Simulation summary

When HfTaAlC in P-6m2 is calculated with DFT-PBEsol (remark: doubtful: it includes the strain energy of another functional's geometry), the energy difference ΔE with respect to the P-3m1 arrangement having 0% dissimilar-atom pairs is -30.97 meV/atom.
When HfNbAlC in P-6m2 is calculated with DFT-PBE (remark: doubtful), the energy difference ΔE with respect to the P-3m1 arrangement having 0% dissimilar-atom pairs is -18.34 meV/atom.
We ran DFT-PBEsol on TiTaAlC in P-6m2 (remark: doubtful: it includes the strain energy of another functional's geometry) and found that its energy difference ΔE with respect to the P-3m1 arrangement having 0% dissimilar-atom pairs is 4.433 meV/atom.